Ru(acac)3 on Ru(0001) precovered with 5.0 × 10¹⁴ H atoms/cm², 1.59 nm² cell, acac: acetylacetonate; rev-vdW-DF2 (remark: the search may have missed a lower arrangement of the layer); Bader charge on the adsorbate (net): -1.05 e; change in work function due to adsorption: -1.44 eV; highest harmonic vibrational frequency of the adsorbate: 3111 cm⁻¹
OH adsorbed on Mo(110); rev-vdW-DF2; Bader charge on the adsorbate (net): -0.64 e; ΔΦ upon adsorption (1 adsorbate per 1.12 nm²): -0.39 eV; highest harmonic vibrational frequency of the adsorbate: 3632 cm⁻¹
PH3 adsorbed on the α-cristobalite SiO2 (101) surface (4.9 single silanols nm⁻²), coverage 0.61 per nm², intact; r²SCAN+rVV10; Bader charge on the adsorbate (net, positive for electron loss): 0.05 e; adsorption-induced vacuum level shift: -0.22 eV
Al(111) with adsorbed HCl and no other surface species or termination layer, coverage 0.91 per nm², intact; r²SCAN+rVV10 (remark: at best metastable, as a reacted form is lower in r2SCAN+rVV10; some Bader basins are ill defined); Bader charge on the adsorbate (net, positive for electron loss): -0.08 e
SiHCl2/TaSi2(10-12) (Si-terminated); rev-vdW-DF2 (remark: some starts fell apart, so it may be short-lived); Bader charge on the adsorbate (net): -0.46 e; ΔΦ upon adsorption (1 adsorbate per 1.53 nm²): 0.07 eV; highest harmonic vibrational frequency of the adsorbate: 1456 cm⁻¹
SiPh(OMe)3 adsorbed on TiN(111), with a full layer of NH in the places of the next N, coverage 0.68 per nm², intact; r²SCAN+rVV10 (remark: an idealized termination); Bader charge on the adsorbate (net, positive for electron loss): -0.01 e; adsorbate-induced work function change: -0.26 eV
Ir(MeCp)(chd) adsorbed on Ir(111) precovered with 1.2 (MeCp) per nm², 1.61 nm² cell, chd: 1,3-cyclohexadiene; rev-vdW-DF2; Bader charge on the adsorbate (net): -0.03 e; change in work function due to adsorption: -0.09 eV; highest harmonic vibrational frequency of the adsorbate: 3152 cm⁻¹
adsorbed CH3C(C)CH on Al/Ni-terminated NiAl(110); rev-vdW-DF2; Bader charge on the adsorbate (net): -1.82 e; ΔΦ upon adsorption (1 adsorbate per 0.94 nm²): -0.53 eV; highest harmonic vibrational frequency of the adsorbate: 3021 cm⁻¹